compound, system, functional, remark, result
monoclinic zirconia, "carbon-on-oxygen substitution paired with a scandium-on-zirconium substitution, charge 0, spin 1/2, on the O site with 3 Zr at a mean 2.09 Å, about C1 symmetry, nucleus: O with 4 Zr at 2.12 to 2.30 Å, 2.64 Å from the atom with the most spin", PBEsol on HSE06 geometries, this charge is never the stable one, ¹⁷O hyperfine coupling (Axx + Ayy + Azz)/3 -15.9 MHz; anisotropic ¹⁷O hyperfine coupling constant b (A∥ = a + 2b) -4.96 MHz; ¹⁷O quadrupole coupling constant -0.78 MHz; integrated spin magnetization in the atom's Voronoi volume 0.039 electrons
α-alumina, "fluorine-on-oxygen substitution paired with a zinc-on-aluminum substitution, charge -1, spin 1/2, about C1 symmetry, nucleus: O with 4 Al at 1.85 to 2.02 Å, 3.1 Å from the atom with the most spin", HSE06, this charge is never the stable one, ¹⁷O hyperfine coupling (Axx + Ayy + Azz)/3 -113 MHz; anisotropic ¹⁷O hyperfine coupling constant b (A∥ = a + 2b) -6.56 MHz; ¹⁷O quadrupole coupling constant 2.56 MHz; η 0.34; integrated spin magnetization in the atom's Voronoi volume 0.072 electrons; spin-up minus spin-down s occupation in the atom's PAW sphere 0.012 electrons
monoclinic hafnium oxide, "barium-on-hafnium substitution paired with hydrogen at an interstitial site, charge 0, spin 1/2, about C1 symmetry, nucleus: O with 3 Hf at 2.05 to 2.12 Å, 2.65 Å from the atom with the most spin", DD-PBE0 on HSE06 geometries, this charge is never the stable one, ¹⁷O hyperfine coupling (Axx + Ayy + Azz)/3 -6.45 MHz; anisotropic ¹⁷O hyperfine coupling constant b (A∥ = a + 2b) -4.42 MHz; ¹⁷O quadrupole coupling constant -0.69 MHz; integrated spin magnetization in the atom's Voronoi volume 0.025 electrons